formula	space group	system	theory	remark	result
h-BN	P63/mmc	Vac_N defect, at the measured lattice, charge +1	r2SCAN meta-GGA	the vacancy's electrons may be shared out unevenly	mean QTAIM charge q(N) of 2 atoms 3.6 Å from the centre of the defect -2.22 e
(101) face of alpha-cristobalite SiO2 carrying 4.9 hydroxyls per square nanometre as single silanols	-	N atom (in C4H13MoN2; bonded to 2 C and Mo; N-C 1.46 Å, N-Mo 1.90 Å) of the adsorbed product of the step O-Mo(NMe2)3* → O-MoH(NMe2)2* + MeN=CH2 (earlier: Mo(NMe2)4 binds at O-H and loses NMe2 as HNMe2), coverage 0.61 per nm²	r²SCAN on r²SCAN+rVV10 geometries	not fully relaxed in its magnetic state; the product may have lower forms	ground-state Bader charge of N -1.09 e; final-state Bader charge of N, including the core-hole charge -1.12 e; Bader electrons gained by the adsorbate upon core-hole creation (overestimates the charge transfer) 0.18
wurtzite GaN	P63mc	H_i-Vac_N, charge 0, atom: N with 4 Ga at 1.92 to 1.96 Å, 3.3 Å from the defect	r2SCAN meta-GGA	the vacancy's electrons may be shared out unevenly	ground-state Bader charge of N -1.61 e; N Bader charge variation ΔQ with respect to the perfect lattice 0.00 e
OH-terminated amorphous HfO2 (6.7 OH nm⁻²)	-	N atom (bonded to H and 2 C; donating an H bond to O) of intact adsorbed imidazole, coverage 0.84 per nm²	r²SCAN on r²SCAN+rVV10 geometries	one small patch, and a learned potential made the glass	ground-state Bader charge of N -1.38 e; final-state Bader charge of N, including the core-hole charge -1.35 e; Bader electrons gained by the adsorbate upon core-hole creation (overestimates the charge transfer) 0.15
pristine TiN (100) facet	-	N atom (bonded to 2 H, and to Ti of the surface) of intact adsorbed NH2, coverage 0.86 per nm²	r²SCAN on r²SCAN+rVV10 geometries	-	ground-state Bader charge of N -1.33 e
a-Al2O3 between two TiN(001) contacts (5.2 extra O/nm²)	-	N atom (bonded to 5 Ti at 2.09 to 2.26 Å and 1 Al at 2.11 Å; in the electrode's outer plane) in a stack	r2SCAN meta-GGA	one small model of the interface; the stack has a lower, rebuilt form	ground-state Bader charge of N -1.83 e
sinoite (N2OSi2)	-	H_i-Vac_O, charge -1, atom: N with 3 Si at 1.69 to 2.02 Å, 2.6 Å from the defect	r2SCAN meta-GGA	-	ground-state Bader charge of N -2.26 e; N Bader charge variation ΔQ with respect to the perfect lattice 0.05 e
amorphous Si3N4 with areal densities of 4.3 × 10¹⁴ NH2/cm² and 4.3 × 10¹⁴ NH/cm²	-	surface N atom (bonded to 2 H and 2 Si; donating an H bond to Br; 1.0 Å below the adsorbate-free surface's top heavy atom) beside reacted HBr (split into Br (with no bond to the surface) and H (on N)), coverage 0.86 per nm²	r²SCAN on r²SCAN+rVV10 geometries	one small patch, and a learned potential made the glass; the surface is metastable, as it has a lower form; other products may be lower	ground-state Bader charge of N -1.77 e; final-state Bader charge of N, including the core-hole charge -1.58 e